Calculated properties

r2SCAN meta-GGA predicts that an O atom (bonded to 2 In and 1 Zn; 3.71 Å from the defect) at an O vacancy holding one H (charge +1; as H on metal; the missing O was bonded to 2 In and 1 Zn; nearest metals In at 2.0 Å, In at 2.2 Å, Zn at 2.6 Å, Ga at 3.4 Å and Ga at 3.6 Å) in amorphous InGaZnO₄ (a-InGaZnO₄) (remark: not checked against measurements; a learned potential made the glass; includes a lasting rearrangement of the glass; without the cell's charged background, about 0.2 eV higher per unit of positive charge; with the core hole its sign may differ) has an initial-state O 1s binding-energy shift (relative to its element's mean in the defect-free film) of -0.17 eV and an initial-state O 1s binding-energy shift (relative to the same atom without the defect) of 0.09 eV.

rev-vdW-DF2//r²SCAN+rVV10 predicts that the reaction HfCl4 → HfCl3* + Cl* at a full inhibitor layer of trichloro(propyl)silane (bound by Si(nPr)Cl3 → SiC3H7Cl* + 2 Cl*; 1.3 per nm²), less one molecule per cell, on clean Ru(0001) (1.57 nm² supercell) (remark: not checked against measurements; an unconfirmed saddle; the inhibitors move aside, over an unknown barrier) has a transition-state energy (relative to the separated reactants) of -2.36 eV, an activation barrier (from the adsorbed state) of 0.15 eV and a shift of the transition-state energy by the inhibitor (inhibited less uninhibited surface, each at its best site) of -0.03 eV.

ωB97M-V//ωB97X-D3(BJ) gives cleavage of free CoCl₂(NH₃)⁺ into CoCl(NH₃) and Cl with the charge retained on the Cl fragment (remark: not checked against measurements) a dissociation energy at 0 K of 7.24 eV.

HISS + one-dimensional multiphonon theory with HSE06 coupling gives the point defect Ti_Si in 4H-SiC (at the k site of Si, total magnetic moment 0 μ_B for q = 0 and 1 μ_B for q = -1) (remark: such values missed their lab check badly, and real capture can be far faster) a direct multiphonon capture cross-section at 300 K (electron capture at charge 0) of 5.9e-17 cm².

B3LYP-D4/C-PCM gives the fourth transition state in the aqueous cleavage of the Si-O bond of SiF3-OSi(OH)3 (a cluster model of SiO2) by F⁻ with NH4⁺ (3 further explicit waters, etchant at 1 mol/L, its parts already together, associative path; at this point: H transfer) a Si-O distance (bond to the leaving group) of 1.871 Å and a magnitude of the imaginary frequency of 527 cm-1.

r²SCAN+rVV10 gives one Mo atom on suspended single-layer 1H-WS₂ with one O substituting for S on the upper side (as-landed position, atom supplied from below) (remark: this method missed its lab check) a height above the sheet's mid-plane of -3.50 Å.

ωB97M-V//ωB97X-D3(BJ) gives the gas-phase conversion of TiF₄ to Ti(SiCl₃)F₃ via silylation by SiHCl₃ with release of HF (remark: not checked against measurements) a reaction enthalpy at 298 K of 193.0 kJ/mol, a Gibbs energy of reaction at 100 °C and 1 bar of 194.5 kJ/mol, a Gibbs energy of reaction at 200 °C and 1 bar of 196.2 kJ/mol, a Gibbs energy of reaction at 300 °C and 1 bar of 197.9 kJ/mol and a Gibbs energy of reaction at 400 °C and 1 bar of 199.6 kJ/mol.

HSE06 on r²SCAN+rVV10 geometries gives a Pbcn ZrO₂ (001) slab in vacuum (6 cation layers) (Miller indices referred to a 5.0 × 5.6 × 5.2 Å cell, 2 H₂O adsorbed per 28 Å² surface cell on each side) (remark: the same calculation in r2SCAN+rVV10 missed its lab check; the Pbcn crystal isn't quite a minimum; it may have no barrier to the lower form; rough, as the bare film leaves this phase; only metastable) an energy change from the bare film (per H2O taken up, negative if favorable) of -1.447 eV.

r²SCAN with semicore states predicts that an In atom (bonded to 5 O at 2.07 to 2.21 Å) in amorphous mixed oxide of indium, gallium and zinc in the atomic proportions 10:1:1 (quenched structure 1, no defects) (remark: such values missed their lab check, which had only other elements; a learned potential made the glass; the sign means little, as η is near 1) has a quadrupole coupling C_Q of ¹¹⁵In of 218 MHz.

scalar-relativistic LDA gives a free pair of neutral germanium atoms (lowest electronic state found, relative to the separated-atom limit) (remark: not checked against measurements) an interaction energy (0.25 Å apart) of 10382.5 eV, an interaction energy (0.3 Å apart) of 6833.2 eV, an interaction energy (0.35 Å apart) of 4501.8 eV, an interaction energy (0.4 Å apart) of 3091.1 eV, an interaction energy (0.45 Å apart) of 2213.2 eV and an interaction energy (0.5 Å apart) of 1612.6 eV.

HSE06 on r²SCAN geometries gives cleavage on the (100) plane of Ga2O3 (C2/m) (β-gallia-type structure, axes b < c < a, β = 104°, cut between atomic planes 1.83 Å apart, with O outermost on both sides) (remark: not checked against measurements) a relaxed work of separation (both faces together, in the 1×1 cell) of 1.077 J/m².

HSE06 hybrid DFT gives freestanding monolayer h-BN with O substituted at the N site (remark: the electrons may not be bound; the conduction band edge is a weakly bound state; such values missed their lab check) a transition level below conduction band (0/-1) of -0.94 eV.

ωB97M-V//ωB97X-D3(BJ) gives gaseous PdCp(OH)⁺ (cation of: (cyclopentadienyl)(hydroxo)palladium) a ground-state spin multiplicity of 2.

HSE06-D3//r²SCAN+rVV10 gives butanal adsorbed on amorphous Si3N4 with 4.3 NH2 and 4.3 NH per nm² (coverage 0.86 per nm², reacted: its O on 1 Si, 1 of its C on 1 N, inserted into a surface bond, and in the surface 1 Si-N bond opened) (remark: not checked against measurements; one small patch, and a learned potential made the glass; the surface is metastable, as it has a lower form; other products may be lower) a reactive adsorption energy from the gas (negative if exothermic) of -1.68 eV.

RPBE//rev-vdW-DF2 predicts that the elementary step CHOH* + * → COH* + H* on NbSi₂(101̄2) with Si termination (remark: not checked against measurements; the surface itself rearranges) has a reaction energy (each species adsorbed separately) of -0.11 eV.

transition-state theory on HSE06-D3(BJ)//r²SCAN+rVV10 predicts that the reaction Ru(dmbd)(CO)3 → Ru(dmbd)(CO)2* + CO (Ru(dmbd)(CO)3 = tricarbonyl(2,3-dimethylbutadiene)ruthenium) on AlN(0001), with NH2 on three in four of the top Al atoms and NH3 on the rest (1.00 nm² cell, gas at 10 Pa) (remark: not checked against measurements; the polar slab has an unscreened field) has a Arrhenius activation energy of desorption of the gaseous product (250 °C) of 0.13 eV and a log10 of the rate constant of desorption of the gaseous product in s⁻¹ (250 °C) of 12.4.

binary-encounter-Bethe (BEB) theory on Hartree-Fock orbitals with an ωB97M-V threshold predicts that gaseous WCl3 (name: tungsten trichloride) (remark: not checked against measurements; Hartree-Fock's electronic state may differ from DFT's) has a total electron-impact ionization cross section at 10 eV of 0.237 Å², a total electron-impact ionization cross section at 12 eV of 0.585 Å², a total electron-impact ionization cross section at 15 eV of 1.80 Å², a total electron-impact ionization cross section at 20 eV of 5.30 Å², a total electron-impact ionization cross section at 30 eV of 9.68 Å² and a total electron-impact ionization cross section at 50 eV of 13.1 Å².

r²SCAN on r²SCAN+rVV10 geometries gives a surface Rh atom (bonded to 9 Rh, and to O of the adsorbate; 0.1 Å above the adsorbate-free surface's top heavy atom) beside intact adsorbed EtCOOH on clean Rh(111) (at a coverage of 1.01/nm²) a Bader charge of Rh (ground state) of 0.14 e and a Bader charge of Rh (with the core hole, counting its charge) of 0.01 e.

rev-vdW-DF2//r²SCAN+rVV10 predicts that the reaction Mo(cht)(CO)3 → C10H7MoO3* + H* (by C-H scission; Mo(cht)(CO)3 = tricarbonyl(cycloheptatriene)molybdenum) on native copper oxide modeled as Cu₂O(100) with 5.6 bridging OH nm⁻² (1.43 nm² supercell) (remark: not checked against measurements) has a reaction energy (from the separated reactants to the adsorbed products) of 0.51 eV.

rev-vdW-DF2 gives the surface reaction Mo(CH₃)Cl_ads → Mo(CH₃)_ads + Cl_ads on single-crystal Mo(321) (remark: this method puts whole depositions too far uphill) a reaction energy (each species adsorbed separately) of -0.30 eV.

r2SCAN meta-GGA gives an extra Cu atom in organosilicate glass (SiCOH) with one methyl group to each Si (Fermi level at mid-gap) (remark: not checked against measurements; the glass is a bond-switching model) a most stable charge state of 1 e.

LAK on r²SCAN geometries gives a Ga atom (bonded to 4 O; 3.33 Å from the defect) at interstitial H (charge +1; as a hydroxyl; nearest metals Ga at 2.3 Å, Ga at 2.5 Å, In at 2.7 Å, In at 3.1 Å and In at 3.3 Å) in In-Ga-O in the amorphous phase (In:Ga at. ratio 2:1) (remark: such values missed their lab check; a learned potential made the glass; includes a lasting rearrangement of the glass) a quadrupole coupling C_Q of ⁷¹Ga of 18.2 MHz.

scalar-relativistic CCSD(T) predicts that an isolated Zr⁰–Pb⁰ atom pair (lowest electronic state found, unrestricted calculation) (remark: unlike r2SCAN's) has a net number of unpaired spins (2.4 Å apart) of 2.

DLPNO-CCSD(T)/CBS//B3LYP-D4 plus ωB97M-V/SMD solvation gives the formation of YF₂Cl(H₂O) and Y(OH)₃(H₂O) from HCl and Y(OH)₂(OYF₂(H₂O))(H₂O) in aqueous solution (1 M undissociated species in pure water, implicit solvent only) (remark: checked against only a few measurements) a Gibbs energy of reaction at 25 °C of -37.9 kJ/mol.

rev-vdW-DF2//PBE0-D3(BJ) gives the gas-phase reaction SiH3Br → SiH3 + Br (remark: not checked against measurements) a reaction enthalpy at 298 K of 372.7 kJ/mol.

ωB97M-V//ωB97X-D3(BJ) predicts that the gas-phase dissociation MoCp2(OH)2 → MoCp(OH)2 + Cp (remark: not checked against measurements; a ground state's spin is unsure) has a bond dissociation energy at 0 K of 2.32 eV.

RPBE on rescaled r²SCAN geometries gives a free-standing (110) slab, 0.45 nm thick, of TiN (No. 225) (3 monolayers) (remark: not checked against measurements) an excess energy over the bulk crystal (0 K) of 0.676 eV/atom and an excess energy per nominal surface area (0 K) of 2.52 J/m².

HSE06 on r²SCAN geometries gives an O atom (bonded to 1 In and 3 Zn; 3.32 Å from the defect) at an O vacancy holding one H (charge +1; as H on metal; the missing O was bonded to 2 In, 1 Ga and 1 Zn; nearest metals Ga at 1.7 Å, In at 2.1 Å, In at 2.6 Å, Zn at 2.6 Å and Ga at 3.7 Å) in amorphous mixed oxide of indium, gallium and zinc in the atomic proportions 1:3:2 (remark: such values missed their lab check; a learned potential made the glass) a quadrupole coupling C_Q of ¹⁷O of -2.93 MHz.

RPBE//r²SCAN+rVV10 predicts that the reaction O-WF5* + AlEt3 → O-WEtF4* + AlEt2F (ligand swap with a co-reactant; following O-H* + WF6 → O-WF5* + HF; the grafted W is bonded to one O of the surface) on hydroxylated (101) surface of α-cristobalite SiO₂, 4.9 OH nm⁻², all single silanols (1.63 nm² surface cell) (remark: not checked against measurements; the saddle covers only part of the step) has an activation barrier (from the adsorbed state) of 1.02 eV, a transition-state energy (relative to the separated reactants) of 0.99 eV, a reverse barrier (from the adsorbed products) of 1.15 eV and an overall barrier (largest rise from any state to a later one, desorption included) of 1.02 eV.

HSE06 hybrid DFT gives a missing O atom near the interface of SiO₂ with 4H-SiC(112̄0) (interface 2, depth 4.0 Å into a-SiO₂, 2 silicon neighbors) (remark: one site in one model; shallow levels aren't counted) a stable charge with the Fermi level at the VBM of 4H-SiC of 2 e and a stable charge with the Fermi level at the CBM of 4H-SiC of 0.00 e.

ωB97M-V/SMD//B3LYP-D4 with no outer waters predicts that [Ni(NH₃)₅(H₂O)]²⁺(aq) (octahedrally coordinated, triplet spin state) has an intrinsic atomic orbital charge on Ni of 1.32 e, a mean intrinsic atomic orbital charge per ammonia ligand of 0.12 e, an intrinsic atomic orbital charge on the water ligand of 0.07 e, an intrinsic atomic orbital charge on the most positive H of 0.425 e and a spin population on Ni of 1.72.

LAK on r²SCAN geometries predicts that an O atom (bonded to 1 In and 2 Zn at 1.90 to 2.08 Å) in In-Zn-O in the amorphous phase (In:Zn at. ratio 1:1) (quenched structure 4, no defects) (remark: such values missed their lab check; a learned potential made the glass) has a quadrupole coupling C_Q of ¹⁷O of 3.89 MHz.